crystal  case  functional  remark  result
Al2O3 on As-terminated In0.5Ga0.5As(001)  As atom (bonded to 1 Ga at 2.47 Å, 1 As at 2.50 Å and 1 In at 2.65 Å; 5.1 Å from the defect's centre; 0.9 Å into the In0.5Ga0.5As from the interface) at a regular As-As bond with added F (charge -1; 0.2 Å into the In0.5Ga0.5As from the interface) in a stack  HSE06 ΔSCF  atoms' shifts narrowly missed their lab check; one small model of the interface; the alloy is an ordered stand-in; the passivant doesn't stay bonded at the defect  ΔEB(As 3d) with respect to the mean EB inside the In₀.₅Ga₀.₅As without the defect 0.14 eV
gallium(III) arsenide  substitutional cadmium on the gallium site, charge -1, atom: As with 3 Ga at 2.41 Å and 1 Cd at 2.58 Å, 2.6 Å from the defect  PBEsol ΔSCF on r2SCAN geometries  such values missed their lab check; one k-point can split like atoms by about 0.3 eV  change in arsenic 3d binding energy from its perfect-crystal value -0.54 eV